First-principles data

CaNdAlO4(010) surface (space group Cmmm, no. 65) / the study of adsorption in HSE06+D4 (starting from r2SCAN's structures) / HSE06-D4 adsorption energy of OH 1.40 eV
Tm2GeO5(100) surface (space group P21/c, no. 14) / the study of adsorption in HSE06+D4 (starting from r2SCAN's structures) / HSE06-D4 adsorption energy of OH 2.13 eV
Mn2TiO5 (space group Cmcm), (001) surface, slab: large / the study of adsorption in HSE06+D4 (starting from r2SCAN's structures) / HSE06-D4 adsorption energy of OH 1.51 eV
lithium ditellurite(100) surface (space group P21/c, no. 14), slab: large / the study of adsorption in HSE06+D4 (starting from r2SCAN's structures) / HSE06-D4 adsorption energy of OH 1.91 eV
Ta2Mo2O11(0001) surface (space group R-3m, no. 166) / the study of adsorption in HSE06+D4 (starting from r2SCAN's structures) / HSE06-D4 adsorption energy of OH 2.69 eV
orthorhombic CaGe2O5(201) surface, slab: large / the study of adsorption in HSE06+D4 (starting from r2SCAN's structures) / HSE06-D4 adsorption energy of OH 1.53 eV
orthorhombic La2TiO5(210) surface, slab: large / the study of adsorption in HSE06+D4 (starting from r2SCAN's structures) / HSE06-D4 adsorption energy of OH 1.69 eV
RhBO3(10-14) surface (space group R-3c, no. 167), slab: large / the study of adsorption in HSE06+D4 (starting from r2SCAN's structures) / HSE06-D4 adsorption energy of OH 0.50 eV